{"formula": "In11Sr3", "sg": "C2/m, No. 12", "case": "La substitutional on Sr (12-fold site), substitution level 1/6", "xc": "DFT-PBEsol", "density of states within about 0.4 eV of the Fermi energy [states/eV per atom]": 0.390}
{"formula": "Heusler AlCo2Ti", "case": "Sr substitutional on Ti, substitution level 1/8", "xc": "DFT-PBEsol", "density of states within about 0.4 eV of the Fermi energy [states/eV per atom]": 0.609, "spin polarization near E_F [%]": 27.97, "net μ_spin per cell [μ_B]": 5.32, "largest atomic spin magnetic moment [μ_B]": 0.431}
{"formula": "AuInSn", "sg": "F-43m", "case": "Hg substituting for In, 1 in 8", "xc": "DFT-PBEsol", "remark": "doubtful", "density of states within about 0.4 eV of the Fermi energy [states/eV per atom]": 0.334}
{"formula": "Sn2Cu2AgNi3", "sg": "P-4m2, No. 115", "case": "neutral Ag-on-Cu antisite defect, 32-atom simulation cell", "xc": "DFT-PBEsol", "density of states within about 0.4 eV of the Fermi energy [states/eV per atom]": 0.511}
{"formula": "RuFe2Ga", "sg": "F-43m", "case": "neutral Ru vacancy, 32-atom cell", "xc": "WC", "density of states within about 0.4 eV of the Fermi energy [states/eV per atom]": 1.037, "spin polarization near E_F [%]": -7.59, "net μ_spin per cell [μ_B]": 40.4, "largest atomic spin magnetic moment [μ_B]": 2.679}
{"formula": "B2 CuPd", "sg": "Pm-3m, No. 221", "case": "Si substitutional on Cu, x_Si = 6.25%", "xc": "DFT (LDA)", "density of states within about 0.4 eV of the Fermi energy [states/eV per atom]": 0.647}
{"formula": "ScRu2Ge2", "sg": "I4/mmm", "case": "Ga substituting for Ge, 10% Ga", "xc": "DFT-r2SCAN", "density of states within about 0.4 eV of the Fermi energy [states/eV per atom]": 0.534}
{"formula": "IrRu5Ti6", "sg": "Immm, No. 71", "case": "Hf substitutional on Ti (next to 2 Ir and 6 Ru), substitution level 1/12", "xc": "optPBE-vdW", "density of states within about 0.4 eV of the Fermi energy [states/eV per atom]": 0.581}
{"formula": "Al6CuNiPt2", "sg": "P3m1, No. 156", "case": "Ge substitutional on Al (next to 3 Cu and 3 Pt), substitution level 1/24", "xc": "DFT-HSE06", "density of states within about 0.4 eV of the Fermi energy [states/eV per atom]": 0.172}
{"formula": "ZnAgHf", "sg": "I4mm, No. 107", "case": "neutral interstitial H atom, 27-atom simulation cell", "xc": "DFT-r2SCAN", "density of states within about 0.4 eV of the Fermi energy [states/eV per atom]": 0.641}
{"formula": "CuRhHf4", "sg": "P4/mmm, No. 123", "xc": "rev-vdW-DF2", "density of states within about 0.4 eV of the Fermi energy [states/eV per atom]": 0.695}
{"formula": "Zn11PdCa", "sg": "P-1, No. 2", "xc": "WC", "density of states within about 0.4 eV of the Fermi energy [states/eV per atom]": 0.322}
{"formula": "Al2BiTiO6", "sg": "R3, No. 146", "case": "Hf substitutional on Ti, substitution level 1/4", "xc": "vdW-DF2", "density of states within about 0.4 eV of the Fermi energy [states/eV per atom]": 0.233, "spin polarization near E_F [%]": 92.05, "net μ_spin per cell [μ_B]": 3.999, "largest atomic spin magnetic moment [μ_B]": 1.131}
{"formula": "AuCa5Si2", "sg": "Fmmm, No. 69", "case": "Hf substitutional on Ca (site 2 of 3), substitution level 1/20", "xc": "DFT-PBEsol", "density of states within about 0.4 eV of the Fermi energy [states/eV per atom]": 0.584}
{"formula": "Sc4IrCu2Zn", "sg": "R-3m", "xc": "DFT-HSE06", "density of states within about 0.4 eV of the Fermi energy [states/eV per atom]": 0.509}
{"formula": "Al9Cu2Pt4", "sg": "P-1, No. 2", "case": "Ag substitutional on Cu, substitution level 1/4", "xc": "r²SCAN+rVV10", "density of states within about 0.4 eV of the Fermi energy [states/eV per atom]": 0.201}